Simulation summary

We ran DFT (r2SCAN) on BaSrCu2Se2F2 [P4mm] and found that its averaged LO-phonon energy ELO is 28 meV. When ZnRh2O4 [No. 227] is calculated with DFT (r2SCAN), the averaged LO-phonon energy ELO is 62 meV. When montroydite (HgO) [No. 62] is calculated with r²SCAN+rVV10 and r²SCAN, the averaged LO-phonon energy ELO is 37 meV. When cubic BP is calculated with DFT (r2SCAN), the averaged LO-phonon energy ELO is 102 meV. We ran DFT (r2SCAN) on HfPN3 [C2/c] and found that its averaged LO-phonon energy ELO is 77 meV. When NdZnPO [R-3m] is calculated with DFT (r2SCAN), the averaged LO-phonon energy ELO is 48 meV.